LAK on r2SCAN geometries gives a Ga atom (neighbours O at 1.78, 1.86 and 1.89 Å; H at 1.53 Å; nearest metal Zn at 3.21 Å; 1.53 Å from the defect) at an O vacancy holding one H (charge -1; as H on metal; the missing O was bonded to 3 Ga; nearest metals Ga at 1.6 Å, Ga at 1.7 Å, Ga at 2.1 Å, Ga at 3.4 Å and Ga at 3.5 Å) in amorphous multicomponent oxide with In, Ga and Zn cations in a mole ratio of 1:4:1 (remark: such values missed their lab check; a learned potential made the glass; metals trap two of the electrons, and in HSE06 such forms are almost never as stable as charge +1) a quadrupole interaction constant C_Q of the ⁷¹Ga nucleus of -28.1 MHz and an electric field gradient asymmetry parameter of 0.68.
HSE06 on r2SCAN geometries predicts that a Ga atom (bonded to 4 O at 1.79 to 1.86 Å) in non-crystalline Ga-Zn oxide of metal composition Ga:Zn = 2:1 (quenched structure 8, no defects) (remark: such values missed their lab check; a learned potential made the glass) has a quadrupole interaction constant C_Q of the ⁷¹Ga nucleus of 15.8 MHz.
r²SCAN gives a Ga atom (neighbours O at 1.83, 1.85 and 1.90 Å; H at 1.65 Å; nearest metal Ga at 3.09 Å; 1.65 Å from the defect) at an O vacancy holding one H (charge +1; as H on metal; the missing O was bonded to 1 Ga and 2 Zn; nearest metals Ga at 1.8 Å, Zn at 1.9 Å, Zn at 2.4 Å, Zn at 3.3 Å and Zn at 3.6 Å) in non-crystalline Ga-Zn oxide of metal composition Ga:Zn = 1:5 (remark: such values missed their lab check; a learned potential made the glass) a quadrupole interaction constant C_Q of the ⁷¹Ga nucleus of -7.8 MHz and an electric field gradient asymmetry parameter of 0.80.
LAK on r2SCAN geometries predicts that a Ga atom (bonded to 5 O; 3.73 Å from the defect) at an O vacancy with one H 2.5 Å away (charge -1; as H on metal; the missing O was bonded to 2 In, 1 Ga and 1 Zn; the metals nearest to the vacant site are In at 1.8 Å, In at 1.9 Å, Ga at 2.3 Å, Zn at 2.5 Å and Zn at 3.7 Å) in amorphous multicomponent oxide with In, Ga and Zn cations in a mole ratio of 1:3:2 (remark: such values missed their lab check; a learned potential made the glass; metals trap two of the electrons, and in HSE06 such forms are almost never as stable as charge +1) has a quadrupole interaction constant C_Q of the ⁷¹Ga nucleus of 19.4 MHz.
LAK on r2SCAN geometries predicts that a Ga atom (bonded to 4 O; 2.60 Å from the defect) at interstitial H (charge -1; as a hydroxyl; nearest metals Ga at 2.6 Å, Ga at 2.6 Å, In at 2.6 Å, Ga at 2.6 Å and In at 2.7 Å) in amorphous multicomponent oxide with In, Ga and Zn cations in a mole ratio of 3:2:1 (remark: such values missed their lab check; a learned potential made the glass; it may ionize in a larger cell; metals trap two of the electrons, and in HSE06 such forms are almost never as stable as charge +1) has a quadrupole interaction constant C_Q of the ⁷¹Ga nucleus of 16.6 MHz.
r²SCAN predicts that a Ga atom (bonded to 4 O; to 5 O without the defect; 2.93 Å from the defect) at interstitial H (charge +1; as a hydroxyl; nearest metals Ga at 2.4 Å, Ga at 2.6 Å, Ga at 2.9 Å, Ga at 2.9 Å and In at 3.1 Å) in non-crystalline In-Ga oxide of metal composition In:Ga = 1:5 (remark: such values missed their lab check; a learned potential made the glass; includes a lasting rearrangement of the glass) has a quadrupole interaction constant C_Q of the ⁷¹Ga nucleus of 22.9 MHz and an electric field gradient asymmetry parameter of 0.88.
HSE06 on r2SCAN geometries predicts that a Ga atom (with a share of the trapped electrons; neighbours O at 1.84, 1.90 and 1.91 Å; nearest metal Ga at 2.44 Å; 4.29 Å from the defect) at interstitial H (charge -1; as a hydroxyl; nearest metals Ga at 2.2 Å, Zn at 2.5 Å, Ga at 2.5 Å, Ga at 2.7 Å and Ga at 3.1 Å) in non-crystalline Ga-Zn oxide of metal composition Ga:Zn = 5:1 (remark: such values missed their lab check; a learned potential made the glass; metals trap two of the electrons; includes a lasting rearrangement of the glass) has a quadrupole interaction constant C_Q of the ⁷¹Ga nucleus of -27.4 MHz and an electric field gradient asymmetry parameter of 0.04.
HSE06 on r2SCAN geometries predicts that a Ga atom (bonded to 5 O; 3.51 Å from the defect) at an O vacancy with one H 3.3 Å away (charge -1; as H on metal; the missing O was bonded to 1 In and 2 Ga; the metals nearest to the vacant site are In at 1.5 Å, Ga at 1.7 Å, Ga at 2.7 Å, Ga at 3.5 Å and In at 3.7 Å) in non-crystalline In-Ga oxide of metal composition In:Ga = 1:1 (remark: such values missed their lab check; a learned potential made the glass; metals trap two of the electrons, and in HSE06 such forms are almost never as stable as charge +1; the sign means little, as η is near 1) has a quadrupole interaction constant C_Q of the ⁷¹Ga nucleus of -13.5 MHz.